{"formula": "clean (111) surface of copper", "case": "inhibitor layer of pyridine (bound by pyridine → C5H4N* + ½ H2), 1.48 nm² cell", "xc": "optB88-vdW//r2SCAN+rVV10", "remark": "r2SCAN+rVV10 missed its lab check on layers' densities and losses; the full layer is unfavourable at 200 °C and 100 Pa", "ΔE per molecule added, θ = 4 → 4.7 nm⁻² [eV]": 0.12, "ΔE per molecule added, θ = 4.7 → 5.4 nm⁻² [eV]": 1.03}
{"formula": "hydroxylated α-cristobalite SiO2(101) with 4.9 OH/nm² as single silanols", "case": "ordered monolayer of the silanetriol C11H27NO3Si (O-H* + R-Si(OH)3 → O-Si(OH)2R* + H2O, R = 11-aminoundecyl)", "xc": "BEEF-vdW on rev-vdW-DF2 geometries", "remark": "not checked against measurements; the silanes aren't cross-linked; a small difference, which magnifies errors", "grafting energy per additional molecule between grafting densities of 2.45 and 4.90 nm⁻² (negative = favourable) [eV]": -0.8}
{"formula": "amorphous HfO2 film surface with an areal OH density of 6.7/nm²", "case": "inhibitor layer of 1-hexyne (bound by BuCCH + OH* → C6H9* + H2O), 1.19 nm² cell", "xc": "optB88-vdW//r2SCAN+rVV10", "remark": "r2SCAN+rVV10 missed its lab check on layers' densities and losses; one patch of a glass that a learned potential made; the full layer is unfavourable at 200 °C and 100 Pa", "ΔE per molecule added, θ = 4.2 → 5 nm⁻² [eV]": 0.63, "ΔE per molecule added, θ = 5 → 5.9 nm⁻² [eV]": 0.94}
{"formula": "clean (110) surface of molybdenum", "case": "inhibitor layer of HCOOH (bound by HCOOH → CHO2* + ½ H2), 1.54 nm² cell", "xc": "optB88-vdW//r2SCAN+rVV10", "remark": "r2SCAN+rVV10 missed its lab check on layers' densities and losses", "ΔE per molecule added, θ = 0 → 0.7 nm⁻² [eV]": -2.20, "ΔE per molecule added, θ = 0.7 → 1.3 nm⁻² [eV]": -2.27, "ΔE per molecule added, θ = 1.3 → 2 nm⁻² [eV]": -2.12, "ΔE per molecule added, θ = 2 → 2.6 nm⁻² [eV]": -2.24, "ΔE per molecule added, θ = 2.6 → 3.9 nm⁻² [eV]": -2.09, "ΔE per molecule added, θ = 3.9 → 5.2 nm⁻² [eV]": -2.10}
{"formula": "bare (0001) surface of α-Al2O3", "case": "ordered monolayer of the thiol C6H6S (R-SH → RS* + H*, R = phenyl, H* on a surface anion)", "xc": "BEEF-vdW on rev-vdW-DF2 geometries", "remark": "not checked against measurements; a small difference, which magnifies errors", "grafting energy per additional molecule between grafting densities of 2.56 and 3.41 nm⁻² (negative = favourable) [eV]": -0.9, "grafting energy per additional molecule between grafting densities of 3.41 and 5.11 nm⁻² (negative = favourable) [eV]": -0.2}
{"formula": "bare W(110)", "case": "inhibitor layer of 3-hexyne (bound by hexyne → C6H9* + ½ H2), 1.48 nm² cell", "xc": "optB88-vdW//r2SCAN+rVV10", "remark": "r2SCAN+rVV10 missed its lab check on layers' densities and losses", "ΔE per molecule added, θ = 0 → 0.7 nm⁻² [eV]": -3.58, "ΔE per molecule added, θ = 0.7 → 1.3 nm⁻² [eV]": -3.69, "ΔE per molecule added, θ = 1.3 → 2 nm⁻² [eV]": -3.53, "ΔE per molecule added, θ = 2 → 2.7 nm⁻² [eV]": -3.59, "ΔE per molecule added, θ = 2.7 → 3.4 nm⁻² [eV]": -2.22, "ΔE per molecule added, θ = 3.4 → 4 nm⁻² [eV]": 0.01}
{"formula": "pristine (0001) facet of Ru", "case": "ordered monolayer of the carboxylic acid C13H23F3O2 (R-COOH → RCOO* + ½ H2, R = 12,12,12-trifluorododecyl)", "xc": "optB88-vdW on rev-vdW-DF2 geometries", "remark": "not checked against measurements; a small difference, which magnifies errors", "grafting energy per additional molecule between grafting densities of 3.17 and 3.97 nm⁻² (negative = favourable) [eV]": -3.2, "grafting energy per additional molecule between grafting densities of 3.97 and 4.54 nm⁻² (negative = favourable) [eV]": -3.3}
{"formula": "TiN (100), bare", "case": "inhibitor layer of pyridine (bound by pyridine → C5H4N* + ½ H2), 1.78 nm² cell", "xc": "optB88-vdW//r2SCAN+rVV10", "remark": "r2SCAN+rVV10 missed its lab check on layers' densities and losses; its electronic state is in doubt", "ΔE per molecule added, θ = 3.4 → 3.9 nm⁻² [eV]": -0.92, "ΔE per molecule added, θ = 3.9 → 4.5 nm⁻² [eV]": -0.57, "ΔE per molecule added, θ = 4.5 → 5 nm⁻² [eV]": -0.26}